Simulation summary

Within PBE0, orthorhombic W2MoSi6 (tungsten molybdenum silicide) in C222 (ε_biax = +1% in the (001) plane, all other strains zero) is found to have a calculated bandgap of 1.00 eV.
Within r2SCAN, an isolated sheet of vanadyl molybdate (in-plane uniaxial ε = -2%, ⊥ shortest lattice translation) is found to have a calculated bandgap of 0.80 eV.
Within PBE, KBiTi2O6 in P4/mmm (at 5 GPa) is found to have a calculated bandgap of 1.96 eV. Experiment gives K0.5Bi0.5TiO3 (alloy, P4mm) at ambient pressure an optical gap of 3.01 eV (ceramic, direct-gap Tauc plot, UV-visible Tauc plot).
CdMnTi2O6 in R3 (+3.6% shear strain between [11-20] and [0001]) was studied in PBE+U, where its calculated bandgap equals 2.36 eV.
Within HSE06@PBE, orthorhombic hydrogen in Cmmm (+2.25% shear, axes [010] and [100]) is found to have a calculated bandgap of 9.81 eV. When unstrained H2 (solid, P63/mmc) is measured, the optical gap is 11.1 eV (solid hydrogen, absorption edge, approximate).
Within BLYP+D3, monoclinic InAl3NAs3 in Cm is found to have a calculated bandgap of 0.63 eV.
Within vdW-DF2, tetragonal bismuth(III) oxyiodide in P4/nmm is found to have a calculated bandgap of 1.12 eV. In experiments on it, the band gap is 1.75 eV (tetragonal matlockite (PbFCl type)).
monoclinic ordered PdSe1.5S0.5 in P2_1 (under biaxial strain of +2% in the (001) plane) was studied in rev-vdW-DF2, where its calculated bandgap equals 0.00 eV.
Within GW (G0W0@PBE), A-type Y2O3 in P-3m1 is found to have a calculated bandgap of 5.80 eV. Measurements on Y2O3 (Ia-3) find a band gap of 5.6 eV (approximate value).
HfVSiGe in Pmm2 (+1.2% biaxial strain in the (001) plane) was studied in r2SCAN, where its calculated bandgap equals 0.00 eV.
trigonal Zr2NbN3 (zirconium niobium nitride) in P-3m1 (under biaxial strain of -2% in the (0001) plane) was studied in LDA, where its calculated bandgap equals 0.00 eV.
Within PBE0, cubic MgY2Se4 (magnesium yttrium selenide) in Fd-3m is found to have a calculated bandgap of 2.92 eV.
Within GLLB-SC, monoclinic ordered Sn0.125Ge0.875Se in Cm (ε_biax = +2.4% in the (001) plane, all other strains zero) (remark: doubtful: the k-points may have missed a band edge, or a crossing of bands) is found to have a calculated bandgap of 1.81 eV.
trigonal trimagnesium diarsenide (under biaxial strain of +1% in the (10-10) plane) was studied in PBE (remark: doubtful: the k-points may have missed a band edge, or a crossing of bands), where its calculated bandgap equals 0.87 eV. In the lab, unstrained Mg3As2 (cubic, Ia-3) shows a band gap of 2.6 eV.
Within rSCAN, monoclinic ZrSn2PtSe8 (zirconium tin platinum selenide) in C2/m is found to have a calculated bandgap of 0.40 eV.
An isolated sheet of LiCuBr2 (lithium copper bromide) (in-plane uniaxial ε = +1%, ⊥ shortest lattice translation) was studied in LDA, where its calculated bandgap equals 2.46 eV.
LiBiO2 in P4mm (+4.5% biaxial strain in the (100) plane, other dimensions held) was studied in GW (G0W0@PBE), where its calculated bandgap equals 2.07 eV.
Within r2SCAN+D3(BJ), trigonal CdZn5OTe5 in P3m1 is found to have a calculated bandgap of 0.28 eV.
Within RPBE, LuTaO4 in P-4m2 is found to have a calculated bandgap of 2.06 eV.
Within r2SCAN+rVV10, cubic elemental sulfur in Pm-3m is found to have a calculated bandgap of 0.00 eV. In experiments on S (Fddd), the band gap is 2.5 eV.
monoclinic GeSiN2O in Cm (-1% strain applied along the [100] axis) was studied in PBE, where its calculated bandgap equals 3.43 eV.
Within B3LYP, orthorhombic ordered Sn0.5Si0.5O2 in C222_1 is found to have a calculated bandgap of 5.07 eV.
cubic Mg2OsH6 (magnesium osmium hydride) in Fm-3m (under biaxial strain of +3% in the (111) plane) was studied in HSE06@PBE, where its calculated bandgap equals 4.52 eV.
tetragonal MgCd2Mn3Te6 (magnesium cadmium manganese telluride) in P4/mmm (pressurized to 2 GPa) was studied in PBE, where its calculated bandgap equals 0.00 eV.
tetragonal BaSr2Ti3O9 (barium strontium titanium oxide) in P4/mmm (under biaxial strain of +0.8% in the (001) plane) was studied in optB88-vdW, where its calculated bandgap equals 1.74 eV.
monoclinic Pb2ScTaS6 (lead scandium tantalum sulfide) in C2/m (uniaxial [100] strain of +1%, laterally clamped) was studied in PBE, where its calculated bandgap equals 0.65 eV.
wurtzite zinc monoselenide was studied in PBE0@PBE, where its calculated bandgap equals 2.87 eV. Experimentally, it has a band gap of 2.8 eV (wurtzite).
NiAl in P213 (on the lattice of PtAl) was studied in r2SCAN+SOC, where its calculated bandgap equals 0.00 eV. Experimentally, unstrained NiAl (CsCl structure, Pm-3m) has a band gap of 0 eV (metallic, no gap).
Within HSE06@PBE, monoclinic HfZrGe2O8 in C2/m (+1% strain applied along the [010] axis) is found to have a calculated bandgap of 3.09 eV.
Within LDA, hexagonal Zr-Cu-Pb compound Zr5CuPb3 in P6_3/mcm (pressurized to 2 GPa) is found to have a calculated bandgap of 0.00 eV.
hexagonal La2YAlO6 (lanthanum yttrium aluminum oxide) in P-6m2 was studied in mBJ, where its calculated bandgap equals 5.08 eV.
rhombohedral B6Sb in R-3m was studied in HSE06@PBE, where its calculated bandgap equals 2.84 eV.